First-principles data

delafossite AgInO2 (space group R-3m), -2% uniaxial strain along [11-20] by PET-OMat-S+D3(BJ) (machine-learned potential) → total energy per atom referenced to zero strain 2.427 meV atom⁻¹, uniaxial stress σ (positive in tension) -2.628 GPa